Q: What does TASK give for V_O near the a-Al2O3/β-Ga2O3(-201) interface (d_int = 1.1 Å (in a-Al2O3, from interface #1)) (remark: one site in one model; a lower structure may be missing; the same calculation in HSE06 missed its lab check)?
A: The (+2/0) charge transition level above the VBM of β-Ga2O3 is 3.05 eV.